Within HSE06, MgZn3Hg2S5Se (space group Cm) is found to have a mean atomic volume of 22.8 Å3/atom.